DFT results

V2AlC [P6_3/mmc, #194], beryllium interstitial | RPBE on r2SCAN geometries (remark: not checked against measurements) | solution energy of Be relative to bulk Be: 1.83 eV
amorphous In-Ga-Zn-O (In:Ga:Zn = 1:4:1), In atom (bonded to 5 O; to 4 O without the defect; 2.67 Å from the defect) at interstitial H (charge -1; as a hydroxyl; nearest metals Ga at 2.5 Å, In at 2.7 Å, In at 2.8 Å, In at 3.2 Å and Ga at 3.2 Å) | LAK on r2SCAN geometries (remark: such values missed their lab check, which had only other elements; a learned potential made the glass; metals trap two of the electrons, and in HSE06 such forms are almost never as stable as charge +1; the sign means little, as η is near 1) | ¹¹⁵In quadrupolar coupling constant C_Q: -145 MHz
rutile (TiO2), ruthenium-for-titanium substitution, charge +3, spin 1/2, about Cs symmetry, nucleus: Ti with 6 O at 1.88 to 2.14 Å, 3.68 Å from the atom with the most spin, mean of 4 alike | DD-PBE0 on HSE06 geometries (remark: hardly checked against measurements for such a metal) | ⁴⁷Ti Fermi contact term a_iso: -1.98 MHz | ⁴⁷Ti anisotropic hyperfine coupling b (A∥ = a + 2b): -0.29 MHz
shorted FeCAP made of (001)-oriented Pca21 Hf0.5Zr0.5O2 and (111)-oriented, tantalum-terminated TaN electrodes, monodomain ordered-alloy film 8 cation layers thick, rock-salt TaN strained into registry with it, atomically sharp interfaces, cubic fluorite taken as zero polarization, F added to the top interface at 1/2 per outermost cation, P_down state (away from the top electrode) | r2SCAN+rVV10 (remark: the same calculation in HSE06 missed its lab check; an electrode reconstructed) | EC − EF at the interface that the polarisation points away from: 1.36 eV | n-type SBH (polarization into the interface): 1.79 eV | p-type Schottky barrier with polarisation pointing away from the interface: 3.27 eV | hole barrier height for polarization directed toward the interface: 2.83 eV
hydrogen ingress at the Si/Ti-terminated (210) face of TiSi, axes b < c < a, 1.0 H atoms/nm², from its most stable site up to 2.15 Å deep to that 2.15 to 4.3 Å deep, no tunneling | rev-vdW-DF2 + harmonic transition-state theory (remark: not checked against measurements) | log10 of the rate coefficient in 1/s at 200 °C: 3.4 | log10 of the rate coefficient in 1/s at 300 °C: 5.1 | log10 of the rate coefficient in 1/s at 400 °C: 6.3
perovskite SrTiO3 with 2 Nd for Sr and 2 Al for Ti in 8 formula units, one quasi-random cell, stress-free, space group Cm, pseudocubic axes a ≤ b ≤ c | PBEsol on r2SCAN+rVV10 geometries (remark: this method missed its lab check) | ion-clamped dielectric constant in the a direction: 5.77 | clamped-ion permittivity along the b axis: 5.73 | high-frequency dielectric constant along c: 5.73
Cl substituting for Si at the coincidence interface of B20 CoSi(001) with two sheets of graphene, one solute atom per 0.77 nm², matched at 4:15 surface cells, rotated by 15°, graphene strained by 0.8% and -3% | RPBE+D4 (remark: the same calculation in r2SCAN missed its lab check; an idealized interface, with no sites tried inside the graphene; the interface was relaxed in a higher electronic state; the host has moments that may be an artifact) | Rice-Wang cohesion enhancement per segregant atom on the graphene fracture face (negative values indicate embrittlement): 2.66 eV
bixbyite In2O3 [Ia-3, #206], magnesium-for-indium substitution adjacent to a nitrogen-for-oxygen substitution, charge +1, spin 1/2, on the In site with 6 O at a mean 2.19 Å, about C1 symmetry, nucleus: O with 1 Mg at 2.03 Å and 3 In at 2.13 to 2.23 Å, 3.16 Å from the atom with the most spin | DD-PBE0 on HSE06 geometries | isotropic part of the ¹⁷O hyperfine tensor: -6.26 MHz | A_dip(¹⁷O) (A∥ = A_iso + 2A_dip): -3.41 MHz | electric quadrupole interaction constant eQV_zz/h of O-17: 3.43 MHz | net spin within the atom's Voronoi cell: 0.020 electrons